We ran ωB97M-V/SMD//B3LYP-D4 with no outer waters on the solution-phase equilibrium C$_2$H$_2$N$_3$⁻ + [Zn(H$_2$O)$_6$]²⁺ ⇌ [Zn(C$_2$H$_2$N$_3$)(H$_2$O)$_5$]⁺ + H$_2$O (solvent: water) (ligand, in any protonation state: 1,2,4-triazole) (remark: this method missed its lab check; the method's mean absolute error on like measurements is 8.1 log units) and found that its log10 of the complex formation constant at 25 °C is 8.5 and its standard reaction Gibbs energy at 25 °C is -48.4 kJ/mol.
We ran r²SCAN-D4/SMD//B3LYP-D4 with no outer waters on complex formation in water (SO$_4$²⁻ + [Ru(H$_2$O)$_6$]³⁺ ⇌ [Ru(SO$_4$)(H$_2$O)$_5$]⁺ + H$_2$O) (ligand, in any protonation state: sulfate) (remark: the same calculation in ωB97M-V/SMD missed its lab check; the method's mean absolute error on like measurements is 8.8 log units) and found that its log10 of the complex formation constant at 25 °C is 23.5.
We ran ωB97M-V/SMD//B3LYP-D4 with 12 explicit outer waters plus a DLPNO-CCSD(T) correction found without them on the aqueous equilibrium [ZrF4(H2O)4] + F⁻ ⇌ [ZrF5(H2O)]⁻ + 3 H2O (remark: the same calculation in ωB97M-V/SMD missed its lab check; the method's mean absolute error on like measurements is 2.3 log units) and found that its log10 of the complex formation constant at 25 °C is 5.6.
When [Ru(NH$_3$)$_5$(H$_2$O)]^3+ + NH$_3$ <=> [Ru(NH$_3$)$_6$]^3+ + H$_2$O (aqueous) is calculated with ωB97M-V/C-PCM//B3LYP-D4 with no outer waters (remark: the same calculation in ωB97M-V/SMD missed its lab check), the log10 of the complex formation constant at 25 °C is 7.6.